First-principles data

* parallel bilayer of InSe with its upper layer shifted 5/12 of the cell's long diagonal from AbbA AbbA stacking, under a vertical pressure of 0.5 GPa, sites lettered from the bottom, anions in capitals, AbbA BccB is at 1/3: r2SCAN+rVV10 (remark: not checked against measurements) energy (enthalpy) relative to AbbA BccB stacking 13.87 meV per unit cell, van der Waals gap (distance between facing atomic planes) 3.099 Å, electrostatic potential step Δφ across the slab (vacuum above minus below) -0.9 mV